DFT results

(111)-oriented K4Bi3SbO12 surface in P-1, triclinic by r²SCAN → E_vac − E_VBM 4.48 eV
(001)-oriented CuIn3P2Te2 surface in P-4m2, tetragonal by r2SCAN+rVV10 → E_vac − E_VBM 5.66 eV